| crystal | space group | theory | result |
|---|---|---|---|
| AuLi₆Tl | R3̄m | r2SCAN+rVV10 | crystal density 5.56 g/cm3; signed distance to the hull of all other phases (positive above) 9 meV atom⁻¹; cohesive energy per atom 2.28 eV/atom; total DOS at the Fermi energy 0.33 per eV per atom |
| Mg₃O₂₀Ti₉ | Cm | DFT-PBEsol | crystal density 3.77 g/cm3; signed distance to the hull of all other phases (positive above) 2 meV atom⁻¹; total DOS at the Fermi energy 0.31 per eV per atom |